compound  symmetry  theory  remark  static dielectric constant (at 0 K)
calcium tin oxide (Ca3Sn2O7)  No. 36  r²SCAN+rVV10 with PBEsol's Born charges and ε∞  not checked against measurements  13.6
neodymium aluminum oxide (NdAlO3)  No. 167  LDA  functionals give different space groups  22.6
anatase (TiO2)  -  r²SCAN+rVV10 with PBEsol's Born charges and ε∞  this method missed its lab check  47.7
SrCeO3  Pnma  r²SCAN+rVV10 with PBEsol's Born charges and ε∞  -  25.8
GeO2  I41/amd  LDA  the same calculation in r2SCAN+rVV10 missed its lab check  10.9
orthorhombic perovskite LaGaO3  -  PBEsol  -  27.1
lanthanum aluminum oxide (LaAlO3)  No. 74  PBEsol  -  26.7
NaNbO3  Cc  r²SCAN+rVV10 with PBEsol's Born charges and ε∞  this method missed its lab check; functionals give different space groups; the cell is polar, so this may be a frozen ferroelectric's response  41.9
lead hafnium oxide (PbHfO3)  No. 161  r²SCAN+rVV10 with PBEsol's Born charges and ε∞  not checked against measurements; the cell is polar, so this may be a frozen ferroelectric's response  84.2
orthorhombic CaHfO3  Pnma  PBEsol  -  30.6
K2NiF4-type Ba2SnO4  -  r²SCAN+rVV10 with PBEsol's Born charges and ε∞  -  17.1
Ruddlesden-Popper Sr2TiO4  No. 139  r²SCAN+rVV10 with PBEsol's Born charges and ε∞  this method missed its lab check  53.2
calcium titanium oxide (Ca4Ti3O10)  No. 14  LDA  the same calculation in r2SCAN+rVV10 missed its lab check; the Ruddlesden-Popper cell can't hold tilts that may lower it  81.4
Ca3Zr2O7  Cmc21  PBEsol  not checked against measurements  25.6
cadmium zirconium oxide (CdZrO3)  No. 161  LDA  not checked against measurements  26.3
orthorhombic LaYO3  -  r²SCAN+rVV10 with PBEsol's Born charges and ε∞  -  38.5
calcium tin oxide (Ca4Sn3O10)  No. 14  LDA  the Ruddlesden-Popper cell can't hold tilts that may lower it  14.5
perovskite LaScO3  -  PBEsol  -  31.5
calcium hafnium oxide (Ca4Hf3O10)  No. 14  PBEsol  the Ruddlesden-Popper cell can't hold tilts that may lower it  23.0
strontium hafnium oxide (Sr2HfO4)  No. 138  PBEsol  -  20.7
rhombohedral BaTiO3  No. 160  LDA  the same calculation in r2SCAN+rVV10 missed its lab check; the cell is polar, so this may be a frozen ferroelectric's response  89.6
cubic perovskite BaSnO3  -  r²SCAN+rVV10 with PBEsol's Born charges and ε∞  -  18.3
bismuth scandium oxide (BiScO3)  No. 161  PBEsol  not checked against measurements; the cell is polar, so this may be a frozen ferroelectric's response  41.8
Ruddlesden–Popper Sr3Ti2O7  I4/mmm  PBEsol  the same calculation in r2SCAN+rVV10 missed its lab check  139.0